First-principles data

With r²SCAN, we obtain for As substituting for Te in Li8TeS3 in Pm-3m (1 in 4) a total spin magnetic moment of the cell of 1 μB and a maximum atom-resolved spin moment of 0.296 μB. Calculations on Sn substituting for Sb (site 2 of 4) in In3Al2PSb4 in R3m (1 in 16) with r²SCAN+rVV10 (remark: doubtful: the moment doesn't fit the electron count, so bands are partly filled on this k-mesh) yield a total spin magnetic moment of the cell of 0.556 μB and a maximum atom-resolved spin moment of 0.103 μB. Calculations on the Fe_W defect in scheelite-type barium tungstate (site fraction 1/4) with r²SCAN+rVV10 yield a total spin magnetic moment of the cell of 2 μB and a maximum atom-resolved spin moment of 1.351 μB. Calculations on the W_Ta defect in orthorhombic TaK₃Se₂Po₂ in Fmm2, #42 (site fraction 1/4) with r²SCAN yield a total spin magnetic moment of the cell of 1 μB and a maximum atom-resolved spin moment of 0.606 μB. With PBEsol, we obtain for Ru substituting for Ti in geikielite (MgTiO3) in R-3 (1 in 14) a total spin magnetic moment of the cell of 2 μB and a maximum atom-resolved spin moment of 1.200 μB. Calculations on the P_S defect (4-fold site) in monoclinic Bi₂MnMgS₄Br₂ in C2/m, #12 (site fraction 1/12) with BEEF-vdW (remark: not the ground state) yield a total spin magnetic moment of the cell of 14 μB and a maximum atom-resolved spin moment of 4.347 μB. Calculations on the neutral V_In defect (site 4 of 4) in rhombohedral AlGa₂In₄P₇ in R3m, #160 (42-atom supercell) with AM05 (remark: doubtful: the moment doesn't fit the electron count, so bands are partly filled on this k-mesh) yield a total spin magnetic moment of the cell of 1.137 μB and a maximum atom-resolved spin moment of 0.531 μB. Calculations on a neutral O vacancy in TlCoB2O6 in R-3 (30-atom cell) with r²SCAN+rVV10 yield a total spin magnetic moment of the cell of 10 μB and a maximum atom-resolved spin moment of 2.891 μB. Calculations on the neutral Agᵢ defect in monoclinic FeAg₂SiS₄ in Pc, #7 (32-atom supercell) with HSE06 yield a total spin magnetic moment of the cell of 15 μB and a maximum atom-resolved spin moment of 3.393 μB. With r²SCAN, we obtain for the neutral Si_Te defect in rhombohedral Na₂SiTeO₆ in R3, #146 (40-atom supercell) a total spin magnetic moment of the cell of 2 μB and a maximum atom-resolved spin moment of 0.481 μB. With r²SCAN+rVV10, we obtain for the Cl_O defect (5-fold site) in orthorhombic CoAuNa₂O₄ in Amm2, #38 (site fraction 1/16) (remark: not the ground state) a total spin magnetic moment of the cell of 9 μB and a maximum atom-resolved spin moment of 2.491 μB. With LDA, we obtain for a neutral Tl vacancy in Rb2KTlI4 in P2/m (32-atom cell) a total spin magnetic moment of the cell of 0.992 μB and a maximum atom-resolved spin moment of 0.091 μB. Calculations on the neutral V_Sr defect (6-fold site) in rhombohedral NiSr₄O₆ in R-3c, #167 (44-atom supercell) with rVV10+U yield a total spin magnetic moment of the cell of 2 μB and a maximum atom-resolved spin moment of 0.336 μB. With r²SCAN+D3(BJ)-ATM, we obtain for the Cs_Ra defect in cubic OsYRa₂O₆ in Fm-3m, #225 (site fraction 1/8) (remark: not the ground state) a total spin magnetic moment of the cell of 11 μB and a maximum atom-resolved spin moment of 1.456 μB. With RS-DDH, we obtain for P substituting for S in Mg3S2Se in Immm (1 in 18) a total spin magnetic moment of the cell of 1 μB and a maximum atom-resolved spin moment of 0.434 μB. Calculations on the neutral V_Th defect in monoclinic TiZrThO₆ in Cm, #8 (36-atom supercell) with OFR2 yield a total spin magnetic moment of the cell of 4 μB and a maximum atom-resolved spin moment of 0.581 μB. Calculations on the neutral Pᵢ defect in tetragonal B₄P₂AsSb in P-4m2, #115 (32-atom supercell) with PBEsol (remark: doubtful) yield a total spin magnetic moment of the cell of 0.334 μB and a maximum atom-resolved spin moment of 0.040 μB. Calculations on the Al_V defect in orthorhombic VNbO₅ in Pnma, #62 (site fraction 1/4) with r²SCAN+rVV10 yield a total spin magnetic moment of the cell of 2 μB and a maximum atom-resolved spin moment of 0.285 μB. Calculations on Mn substituting for Cu in Mg6LaCu2 in P4/mmm (25% Mn) with PBEsol yield a total spin magnetic moment of the cell of 3.265 μB and a maximum atom-resolved spin moment of 3.406 μB. Calculations on the Sn_Sb defect (site 1 of 3) in trigonal Al₆P₂AsSb₃ in P3m1, #156 (site fraction 1/12) with rSCAN (remark: doubtful: the moment doesn't fit the electron count, so bands are partly filled on this k-mesh) yield a total spin magnetic moment of the cell of 0.555 μB and a maximum atom-resolved spin moment of 0.169 μB. With PBEsol, we obtain for the Fe_Li defect (3-fold site) in orthorhombic Li₂O (lithium oxide) in Pnma, #62 (site fraction 1/16) a total spin magnetic moment of the cell of 2.999 μB and a maximum atom-resolved spin moment of 2.724 μB. Calculations on the La_Ba defect in tetragonal Hf₂SrBa₂O₇ in I4/mmm, #139 (site fraction 1/4) with PBEsol (remark: doubtful) yield a total spin magnetic moment of the cell of 0.119 μB and a maximum atom-resolved spin moment of 0.029 μB. Calculations on the neutral V_Ta defect in tetragonal TaKN₂ in I-42d, #122 (32-atom supercell) with r²SCAN+D3(BJ)-ATM yield a total spin magnetic moment of the cell of 5 μB and a maximum atom-resolved spin moment of 0.775 μB. Calculations on the neutral V_Rb defect in tetragonal Rb₂TeO₂F₄ in I4/m, #87 (36-atom supercell) with PBEsol yield a total spin magnetic moment of the cell of 1 μB and a maximum atom-resolved spin moment of 0.129 μB.